{"formula": "MnBaTeO₆", "sg": "P312, #149", "case": "temperature: 300", "xc": "Boltzmann equation in PET-OMat, on a structure that the potential relaxed and DFT didn't", "mean width of the phonons, as a share of their frequency, at 300 K by the Boltzmann equation in a learned potential [%]": 1.10, "share of the lattice thermal conductivity that is tunnelling between modes at 300 K by the Boltzmann equation in a learned potential [%]": 3.00, "share of the heat-carrying phonons' scattering that is by four-phonon collisions at 300 K by the Boltzmann equation in a learned potential [%]": 6.2, "free path beyond which half of the heat is carried at 300 K by the Boltzmann equation in a learned potential [nm]": 18.4}